At the r2SCAN+rVV10 level, (0001)-oriented wurtzite Al0.67Sc0.33N between shorted (111)-oriented nickel electrodes (monodomain layer 8 cation planes thick, lower-fraction cation ordered into zigzag chains, abrupt junctions, fcc Ni strained to be commensurate with the layer, plane index rising toward the interface P points to) (remark: not checked against measurements) shows an out-of-plane component of the cation–anion relative polar displacement for cation layer 7 of 0.50 angstrom and an out-of-plane component of the cation–anion relative polar displacement for cation layer 8 of 0.55 angstrom.